At the RPBE ΔSCF on r2SCAN+rVV10 geometries level, a Hf atom (in Cl3Hf; bonded to 3 Cl, and to 3 Al of the surface) of the adsorbed product of the step HfCl4 → HfCl3* + Cl* on clean Al(111) surface (θ = 0.91 nm⁻²) (remark: its lab check passed, but had no case like this; its calibration, in a metal, may not carry over; the product may have lower forms; less sure for a transition metal in a compound) shows a core-level Hf 4f7/2 binding energy (from the Fermi level, calibrated to one measured line) of 15.76 eV.
According to binary-encounter-Bethe (BEB) theory on Hartree-Fock orbitals with an ωB97M-V threshold, gaseous NHtBu (name: tert-butylaminyl radical) (remark: not checked against measurements; its ionization threshold is unsure) has an electron energy at the peak of the ionization cross section of 78 eV.
At the r2SCAN with HSE06 band edges level, As on O's site in ZrO2 in Pca21 (on the 4a site with 3 Zr + 1 O neighbours at a mean 2.23 Å) (remark: a charge may not be stable; such peaks were too low in GaN; this method missed its lab check on levels) shows an emission peak if radiative (hole capture at charge -1) of 2.42 eV.
According to r2SCAN-D4//ωB97X-D3(BJ), the gas-phase ligand exchange Ir(acac)(CO)2 + Si2H6 → IrH(CO)2 + CH3C(O)CHC(CH3)OSiH2SiH3 (acac: acetylacetonate) (remark: not checked against measurements) has a reaction enthalpy at 298 K of 165.2 kJ/mol.
At the rev-vdW-DF2 level, the AbA–BcB–CaC–BcB stacking configuration of 4-layer WSe2 (sites labeled bottom to top, uppercase for anions and lowercase for cations) (remark: not checked against measurements) shows a valence band maximum relative to the vacuum above of -5.079 eV and a conduction band minimum relative to the vacuum above of -3.988 eV.
According to DFT-r2SCAN, an O atom (bonded to 1 In and 2 Ga; 3.18 Å from the defect) at an O vacancy (charge +2; the missing O was bonded to 3 Ga; nearest metals Ga at 1.9 Å, Ga at 1.9 Å, Ga at 2.4 Å, Zn at 2.7 Å and Zn at 3.1 Å) in amorphous In-Ga-Zn-O (In:Ga:Zn = 1:3:2) (remark: not checked against measurements; a learned potential made the glass; without the cell's charged background, about 0.2 eV higher per unit of positive charge; with the core hole its sign may differ) has an initial-state O 1s binding-energy shift (relative to its element's mean in the defect-free film) of 0.55 eV and an initial-state O 1s binding-energy shift (relative to the same atom without the defect) of 0.41 eV.
At the DFT-r2SCAN level, an O atom (bonded to 1 In and 3 Zn; to 4 Zn without the defect; 2.57 Å from the defect) at an O vacancy (charge +2; the missing O was bonded to 1 In and 3 Zn; nearest metals Zn at 1.7 Å, In at 2.0 Å, Zn at 2.6 Å, Zn at 3.1 Å and Zn at 3.2 Å) in non-crystalline In-Zn oxide of metal composition In:Zn = 1:3 (remark: such values missed their lab check; a learned potential made the glass; the sign means little, as η is near 1) shows a quadrupole coupling C_Q of ¹⁷O of 2.62 MHz and a field-gradient asymmetry η of 0.98.
According to ωB97X-D3(BJ), an intermediate of the gas-phase ligand exchange Al(CH3CH(CH3)O)(CH3)2 + SiH2Cl2 → Al(CH3)2Cl + SiH2ClOCH(CH3)2 (singlet, not on the pathway, new bonds present alongside those to be cleaved) has an entropy at 298 K and 1 bar relative to the separated reactants of -197.2 J/(mol K) and a total Hirshfeld charge on the first reactant's atoms of 0.07 e.
According to r2SCAN+rVV10, SiH2(NEt2)2 adsorbed on amorphous SiO2 with 4.1 OH per nm² (non-dissociative adsorption, θ = 0.69 nm⁻²) (remark: this method missed its lab check; one small patch, and a learned potential made the glass; the surface is metastable, as it has a lower form) has an adsorption energy (negative if bound) of -1.17 eV.
According to RPBE ΔSCF on r2SCAN+rVV10 geometries, a surface Ru atom (bonded to H and 9 Ru, and to Cl of the adsorbate; 0.1 Å above the adsorbate-free surface's top heavy atom) beside the adsorbed product of the step SiH2Cl* → SiH2* + Cl* (earlier: SiH2Cl2 dissociates at its bond to Cl) on clean Ru(0001) surface (θ = 0.99 nm⁻²) (remark: its lab check passed, but had no case like this; two H had left the Si atom beforehand, which the equation doesn't show; the product may have lower forms) has a core-level Ru 3d5/2 binding energy (from the Fermi level, calibrated to one measured line) of 279.81 eV and a core-level Ru 3d5/2 binding-energy shift (relative to the substrate's own line) of -0.18 eV.
According to DFT-r2SCAN, an O atom (bonded to 1 In and 3 Zn; 3.86 Å from the defect) at an O vacancy holding one H (charge -1; as H on metal; the missing O was bonded to 1 In and 3 Zn; nearest metals Zn at 1.6 Å, Zn at 1.8 Å, In at 2.0 Å, Zn at 2.2 Å and Zn at 3.1 Å) in amorphous In-Ga-Zn-O (In:Ga:Zn = 5:1:6) (remark: such values missed their lab check; a learned potential made the glass; it may ionize in a larger cell; metals trap two of the electrons, and in HSE06 such forms are almost never as stable as charge +1) has a quadrupole coupling C_Q of ¹⁷O of 1.58 MHz and a field-gradient asymmetry η of 0.26.
According to ωB97M-V//ωB97X-D3(BJ), the gas-phase dissociation SbH2(tBu)⁺ → SbH2 + tBu⁺ (remark: not checked against measurements) has a dissociation energy at 0 K of 0.47 eV.
According to scalar-relativistic Hartree-Fock, a pair of neutral Sc and Pb atoms in vacuum (most stable electronic state found, E = 0 for the dissociated atoms) (remark: not checked against measurements; lacks spin-orbit coupling, which matters here) has an interaction energy (1.6 Å apart) of 22.48 eV, an interaction energy (1.8 Å apart) of 11.22 eV, an interaction energy (2 Å apart) of 5.682 eV, an interaction energy (2.2 Å apart) of 2.218 eV, an interaction energy (2.4 Å apart) of 0.444 eV and an interaction energy (2.6 Å apart) of -0.405 eV.
According to TASK on r2SCAN geometries, InGaZnO4 (space group R3m) doped with 3.1×10²¹ cm⁻³ La on 25% of the Zn sites (layered Ga/Zn ordering, periodically repeated neutral impurities, r2SCAN lattice of the pure host crystal, spin-orbit coupling not included) (remark: the same calculation in HSE06 missed its lab check) has a rise of the absorption edge (undoped host with as many electrons in rigid bands) of 1.906 eV, an optical effective mass (undoped host with as many electrons in rigid bands) of 0.655 m_e and a unscreened plasma energy (undoped host with as many electrons in rigid bands) of 2.54 eV.
According to r2SCAN+rVV10, AlN in the wurtzite structure ((0001) film, equibiaxial strain -2% (tensile positive)) (remark: not checked against measurements) has a lattice constant a of 3.042 Å and a lattice constant c of 5.025 Å.
At the binary-encounter-Bethe (BEB) theory on Hartree-Fock orbitals with an ωB97M-V threshold level, gaseous SiH2FCl (name: chlorofluorosilane) (remark: not checked against measurements) shows a total electron-impact ionization cross section at 12 eV of 0.00795 Å², a total electron-impact ionization cross section at 15 eV of 0.510 Å², a total electron-impact ionization cross section at 20 eV of 2.01 Å², a total electron-impact ionization cross section at 30 eV of 4.45 Å², a total electron-impact ionization cross section at 50 eV of 6.54 Å² and a total electron-impact ionization cross section at 70 eV of 7.07 Å².